crystal	symmetry	system	theory	remark	electron work function [eV]
hexagonal TiPo	P63/mmc, hexagonal	(11-20) face, film thickness 7.4 Å	r2SCAN	-	3.97
tetragonal CoNb2	I4/mcm, tetragonal	(1 0 1) face, film thickness 9.6 Å	r²SCAN+rVV10	-	4.18
YScSb2	-	(001) film, about 8 Å thick ({110} on the underlying cubic axes), with Bi for the outermost Sb	r2SCAN	-	3.96
Sc4FeTe	C2/c	(001) surface, 10.1 Å film	optB88-vdW	-	2.76
hexagonal Co3Ti4	P63/m, hexagonal	(0001) face, film thickness 10.5 Å	MS-B86bl	-	3.87
Pt2SSe3	-	Sb(Se) center (site 5 of 6) in a sheet, x_Sb = 16.7%	r²SCAN+rVV10	doubtful	5.95
monoclinic WNbGe4	C2/m, monoclinic	(1 0 0) face, film thickness 12.5 Å	WC	-	4.15
tetragonal TiHf4N4	I4/m, tetragonal	(0 0 1) face, film thickness 9.0 Å	PBEsol	-	2.94